First-principles data

| Crystal | Space group | Case | Functional | Remark | Result | experiment |
|---|---|---|---|---|---|---|
| MnCr2VTe4(101) | P-1 | - | DFT-r2SCAN | - | surface energy 0.37 J/m2 | - |
| MnSc2HfSe6 | R3 | - | r2SCAN+rVV10 | - | largest atomic moment 4.35 μB; magnetisation 0.00 T; lead of parallel spins over the best other order -3 meV per magnetic atom | - |
| GaNbMoO7 | P-1 | - | r2SCAN+rVV10 | - | formation energy -2.39 eV/atom | - |
| CuInAsO5 | P42/m | - | r2SCAN+rVV10 | - | largest atomic moment 0.63 μB; magnetisation 0.00 T; lead of parallel spins over the best other order -27 meV per magnetic atom | - |
| zirconium oxide (ZrO2) | C2/m | (110) slab | DFT-r2SCAN | - | surface energy 0.92 J/m2 | ZrO2 (monoclinic, P21/c): mean surface energy 3.4 J/m² (surface enthalpy, anhydrous surface, averaged over facets, calorimetry on nanoparticles) |
| TaCo4Ge4 | P21 | - | DFT-r2SCAN | - | largest atomic moment 1.57 μB; magnetisation 0.00 T; size of the spin polarisation at Fermi level 0.00 %; lead of parallel spins over the best other order -25 meV per magnetic atom | - |
| aluminum thiophosphate (AlPS4) | P-42c | - | r2SCAN+rVV10 | - | formation energy -0.69 eV/atom | - |
| Y2Pt3Si | P21/m | - | DFT-r2SCAN | - | volume 19.2 Å³/atom | - |
| manganese disulfide (MnS2) | Fd-3m | - | r2SCAN+rVV10 | - | bulk modulus 54 GPa | MnS2 (hauerite, Pa-3): bulk modulus 76 GPa (powder, isothermal, static compression) |
| CuHfO3 | P21 | - | DFT-r2SCAN | - | density 8.26 g/cm³; energy above competing phases 115 meV/atom; cohesive energy 6.23 eV/atom | - |
| LiMnMoO4F | Cc | - | r2SCAN+U | - | net magnetic moment 0.00 μB/atom | - |
| HfRu3 | Pm-3m | - | DFT-r2SCAN | - | volume 15.1 Å³/atom | - |
| FeAlSb | I4/mmm | - | r2SCAN+rVV10 | - | density 6.14 g/cm³; energy above competing phases 238 meV/atom; cohesive energy 3.77 eV/atom; states at Fermi level 0.40 per eV per atom | - |
| Ca3Ni4B4N3 | I4/mmm | - | DFT-r2SCAN | - | net magnetic moment 0.00 μB/atom | - |
| AuRuO2 | Imm2 | - | DFT-r2SCAN | - | density 10.27 g/cm³; energy above competing phases 219 meV/atom; cohesive energy 4.53 eV/atom; states at Fermi level 0.31 per eV per atom | - |
| Sc2Sn | P63/mmc | - | the RPA on formation and cohesion (on r2SCAN's orbitals) | from white Sn | formation energy by the RPA -0.54 eV per atom | - |
| half-Heusler TiRhSb | F-43m | - | DFT-r2SCAN | - | net magnetic moment 0.00 μB/atom | - |
| eta-TiNi3 | P63/mmc | - | PBEsol+DMFT at 600 K with a fixed double counting, paramagnetic | - | paramagnet's gap by DMFT 0.0 eV; mass enhancement by DMFT 1.26; electronic heat capacity coefficient γ by DMFT, per formula unit 2.3 mJ/(mol K²); largest instantaneous local moment along one axis by DMFT 1.61 μB; paramagnet's largest lasting local moment along one axis by DMFT 0.05 μB | - |
| Ta2NO7 | P-1 | - | r2SCAN+rVV10 | - | volume 12.2 Å³/atom | - |
| Fe2AlC | P63/mmc | double counting: fixed, bands: r2scan, kelvin: 600 | r2SCAN+DMFT at 600 K with a fixed double counting, paramagnetic | - | paramagnet's gap by DMFT 0.0 eV; paramagnet's largest lasting local moment along one axis by DMFT 0.64 μB; largest instantaneous local moment along one axis by DMFT 1.81 μB | - |
| Fe6Co2Rh3Ga | P2/m | double counting: fixed, bands: pbesol, kelvin: 600 | PBEsol+DMFT at 600 K with a fixed double counting | - | magnetic ions' share of the states at the poorer edge of the gap by DMFT, taken as 0 if there is no gap or a wide band sets it 0.00 %; mean lasting moment of the Fe atoms by DMFT 2.55 μB | - |
| InSn3Sb | Imma | - | r2SCAN+rVV10 | - | formation energy 0.04 eV/atom | - |
| Cu9Ge | P2/c | no spin | DFT-r2SCAN | - | volume 11.8 Å³/atom | - |
| VWSn2 | C2/m | - | DFT-r2SCAN | - | formation energy -0.02 eV/atom | - |
| CrIr2Ag | P4/mmm | - | DFT-r2SCAN | - | volume 14.6 Å³/atom | - |
| Mn3Zn2Ge5 | P4/mmm | - | DFT-r2SCAN | - | computed band gap 0.00 eV | - |
| CaMgCoSnS4 | P21/m | - | DFT-r2SCAN | - | formation energy -1.19 eV/atom | - |
| CoNiPd6Si4 | P-62m | - | DFT-r2SCAN | - | shear modulus 51 GPa; Young's modulus 140 GPa | - |
| Na2CdOF2 | I4/mmm | - | DFT-HSE06 | - | computed band gap 2.03 eV | - |
| CaMnSiO5(100) | C2/c | - | r2SCAN+U | - | surface energy 0.91 J/m2 | - |
| CoFe3In4O12 | P63/mmc | - | r2SCAN+U | - | volume 11.7 Å³/atom | - |
| LaSbS | P4/nmm | (111) surface | r2SCAN+rVV10 | - | work function 3.51 eV | - |